Calculated properties

Cu2O2Sr (Fmmm) / r2SCAN meta-GGA / ρ: 6.09 g/cm3 / energy relative to competing phases: 184 meV/atom / cohesive energy: 4.42 eV per atom [experimental value: Cu2O2Sr (I41/amd): density 5.54 g/cm³ (single crystal, X-ray density, X-ray diffraction)]
beta-BiI (C2/m) / r²SCAN+rVV10 / ρ: 6.95 g/cm3 / energy relative to competing phases: 13 meV/atom / cohesive energy: 2.33 eV per atom
CaHITe (Pmn2_1) / r²SCAN+rVV10 / ρ: 3.85 g/cm3 / energy relative to competing phases: 108 meV/atom / cohesive energy: 3.19 eV per atom
BH4Tl (P4/nmm) / r²SCAN+rVV10 / ρ: 5.36 g/cm3 / energy relative to competing phases: 3 meV/atom / cohesive energy: 3.07 eV per atom
ClCsI2Sn (Pnma) / r²SCAN+rVV10 / ρ: 4.47 g/cm3 / energy relative to competing phases: 20 meV/atom / cohesive energy: 2.96 eV per atom
CoF4Li (Cmmm) / DFT (PBEsol) / ρ: 3.83 g/cm3
PbS2Sr (P4/mmm) / r²SCAN+rVV10 / ρ: 5.58 g/cm3 / energy relative to competing phases: -6 meV/atom / cohesive energy: 4.39 eV per atom
AsKRu (P4/nmm) / r²SCAN+rVV10 / ρ: 5.27 g/cm3 / energy relative to competing phases: -13 meV/atom / cohesive energy: 4.00 eV per atom / density of states at the Fermi level: 0.21 per eV per atom